We ran PBE0-D3(BJ)/SMD//B3LYP-D4 on the attack of H3PO4(aq) that breaks the Si–N bond of Si(NH2)2F-NHSiH3 (a cluster representing silicon nitride) (with 6 extra explicit water molecules and 1 M etchant, via an associative route) (remark: this method missed its lab check; the change with temperature is unreliable; probably overstates the barrier, as another protonated group would leave first; ωB97M-V's Si-N barriers are far below those from measured etch rates) and found that its log10 of the Eyring rate per bond in s⁻¹ (160 °C, 1 mol/L of etchant) is 8.3.
When Si–N bond cleavage in Si(NH2)3-NHBH2 (a cluster model of SiBN) by HF2⁻ in aqueous solution (with 3 extra explicit water molecules and 1 M etchant, via an associative route) is calculated with PBE0-D3(BJ)/SMD//B3LYP-D4 (remark: this method missed its lab check; the change with temperature is unreliable; probably overstates the barrier, as another protonated group would leave first; ωB97M-V's Si-N barriers are far below those from measured etch rates), the log10 of the Eyring rate per bond in s⁻¹ (80 °C, 1 mol/L of etchant) is 1.6.
We ran LC-ωPBE-D3(BJ)/SMD//B3LYP-D4 on Hf silicate Hf-O scission by OH⁻ (HfF3-OSi(OH)3 cluster, aqueous phase) (3 additional explicit water molecules, 1 M etchant, hydrolysis) (remark: this method missed its lab check; the change with temperature is unreliable; the metal has fewer neighbors than in many solids, so may react far more easily than its film; the metal may hold too few waters; ωB97M-V's barriers on metals are below measured ones; forms with a further bridge, which can be much lower, were left out) and found that its log10 of the Eyring rate per bond in s⁻¹ (80 °C, 1 mol/L of etchant) is 5.5.
When the aqueous-phase hydrolysis of the In-As linkage by water in the In(OH)2(H2O)-AsH2 cluster representing InAs (hydrolysis route, +1 explicit H2O, neat water) is calculated with PBE0-D3(BJ)/SMD//B3LYP-D4 (remark: this method missed its lab check; the change with temperature is unreliable; the metal has fewer neighbors than in many solids, so may react far more easily than its film; the metal may hold too few waters; ωB97M-V's barriers on metals are below measured ones), the log10 of the Eyring rate per bond in s⁻¹ (80 °C, in pure water) is -1.3 and the log10 of the Eyring rate per bond in s⁻¹ (160 °C, in pure water) is -0.1.
When the aqueous cleavage of the Si-H bond of SiH2(CH3)-H (a cluster model of hydrogen-rich SiC or SiCO) by HF (microsolvated by 3 additional H2O, c(etchant) = 1 mol/L, direct path without an adduct) is calculated with ωB97M-V/C-PCM//B3LYP-D4 (remark: this method missed its lab check; the change with temperature is unreliable), the log10 of the Eyring rate per bond in s⁻¹ (80 °C, 1 mol/L of etchant) is -4.2.
When the aqueous In(OH)2(H2O)-PH2 + HBr reaction (In–P cleavage, InP cluster model) (3 more waters included explicitly, 1 mol dm⁻³ etchant with its components already associated, metal first takes up the new ligand) is calculated with PBE0-D3(BJ)/SMD//B3LYP-D4 (remark: this method missed its lab check; the change with temperature is unreliable; the metal has fewer neighbors than in many solids, so may react far more easily than its film; the metal may hold too few waters; ωB97M-V's barriers on metals are below measured ones), the log10 of the Eyring rate per bond in s⁻¹ (80 °C, 1 mol/L of preassociated etchant) is 1.3.
When wet-chemical Si-H bond oxidation by aqueous H2O2 in a Si(SiH3)(SnH3)(OH)-H cluster representing SiGeSn (+3 explicit H2O, 1 M etchant, 1-step oxidation) is calculated with PBE0-D3(BJ)/SMD//B3LYP-D4 (remark: this method missed its lab check; the change with temperature is unreliable; a lower path may exist), the log10 of the Eyring rate per bond in s⁻¹ (80 °C, 1 mol/L of etchant) is -7.1.
We ran LC-ωPBE-D3(BJ)/SMD//B3LYP-D4 on the aqueous oxidation of the Ge-Ge bond of GeH3-GeH3 (a cluster model of germanium) by peracetic acid (+3 explicit H2O, 1 M etchant, 1-step oxidation) (remark: this method missed its lab check; B3LYP-D4 and ωB97M-V disagree, so the saddle may be misplaced; ωB97M-V's barriers for Ge and SiGe are far above those from measured etch rates) and found that its log10 of the Eyring rate per bond in s⁻¹ (25 °C, 1 mol/L of etchant) is -18.8.
We ran LC-ωPBE-D3(BJ)/SMD//B3LYP-D4 on the OH⁻-induced splitting of the Si–N bond of the water-solvated silicon nitride cluster Si(OH)3-NHSiH3 (with 6 extra explicit water molecules and 1 M etchant, via an associative route) (remark: this method missed its lab check; the change with temperature is unreliable; ωB97M-V's Si-N barriers are far below those from measured etch rates) and found that its log10 of the Eyring rate per bond in s⁻¹ (80 °C, 1 mol/L of etchant) is 3.4.
When Si–N bond cleavage in Si(CH3)3-NHSiH3 (a cluster model of SiCN) by H2PO4⁻ in aqueous solution (microsolvated by 3 additional H2O, c(etchant) = 1 mol/L, direct path without an adduct) is calculated with r2SCAN-D4/SMD//B3LYP-D4 (remark: this method missed its lab check; the change with temperature is unreliable; ωB97M-V's Si-N barriers are far below those from measured etch rates), the log10 of the Eyring rate per bond in s⁻¹ (80 °C, 1 mol/L of etchant) is -1.3 and the log10 of the Eyring rate per bond in s⁻¹ (160 °C, 1 mol/L of etchant) is -0.4.
When the reaction of OH⁻ with SiF3-CH2OH in water that breaks the Si-C bond (cluster model of an as-made or post-plasma low-k film) (with 3 extra explicit water molecules and 1 M etchant, via an associative route) is calculated with r2SCAN-D4/SMD//B3LYP-D4 (remark: this method missed its lab check; the change with temperature is unreliable), the log10 of the Eyring rate per bond in s⁻¹ (80 °C, 1 mol/L of etchant) is -5.7.
We ran LC-ωPBE-D3(BJ)/SMD//B3LYP-D4 on the aqueous cleavage of the Si-N bond of SiF3-NHSiH3 (a cluster model of silicon nitride) by NH3 (3 further explicit waters, etchant at 1 mol/L, associative path) (remark: this method missed its lab check; the change with temperature is unreliable; ωB97M-V's Si-N barriers are far below those from measured etch rates) and found that its log10 of the Eyring rate per bond in s⁻¹ (80 °C, 1 mol/L of etchant) is 5.0.
When H2O2 cleavage of the Al-N bond in Al(OH)2(H2O)-NHAl(OH)2(H2O), a cluster model of AlN, in aqueous solution, with the O-O bond of H2O2 left intact (with 3 extra explicit water molecules and 1 M etchant, route where the new group first attaches to the metal) is calculated with ωB97M-V/C-PCM//B3LYP-D4 (remark: this method missed its lab check; the change with temperature is unreliable; the metal has fewer neighbors than in many solids, so may react far more easily than its film; the metal may hold too few waters; ωB97M-V's barriers on metals are below measured ones; forms with a further bridge, which can be much lower, were left out), the log10 of the Eyring rate per bond in s⁻¹ (80 °C, 1 mol/L of etchant) is 3.6.
We ran LC-ωPBE-D3(BJ)/SMD//B3LYP-D4 on the aqueous-phase hydrolysis of the Si-O linkage by water in the Si(OH)F2-OSiH3 cluster representing SiO2 (with 1 more explicit water, in pure H2O, adduct-forming associative path) (remark: this method missed its lab check; the change with temperature is unreliable) and found that its log10 of the Eyring rate per bond in s⁻¹ (80 °C, in pure water) is 1.9 and its log10 of the Eyring rate per bond in s⁻¹ (160 °C, in pure water) is 2.5.
When the aqueous cleavage of the Si-N bond of SiF3-N(CH3)SiH3 (a cluster model of SiCN) by HF (3 further explicit waters, etchant at 1 mol/L, associative path) is calculated with PBE0-D3(BJ)/SMD//B3LYP-D4 (remark: this method missed its lab check; the change with temperature is unreliable; ωB97M-V's Si-N barriers are far below those from measured etch rates), the log10 of the Eyring rate per bond in s⁻¹ (80 °C, 1 mol/L of etchant) is 5.8.
When the aqueous cleavage of the Si-O bond of SiF-O at a corner of the prism Si6O9, on the edge between its two triangles, whose other corners bear H (a cluster model of SiO2) by water (helped by H3PO4) (with 3 extra explicit water molecules and 1 M etchant, via an associative route) is calculated with ωB97M-V/C-PCM//B3LYP-D4 (remark: this method missed its lab check; the change with temperature is unreliable), the log10 of the Eyring rate per bond in s⁻¹ (80 °C, 1 mol/L of etchant) is 0.6 and the log10 of the Eyring rate per bond in s⁻¹ (160 °C, 1 mol/L of etchant) is 0.9.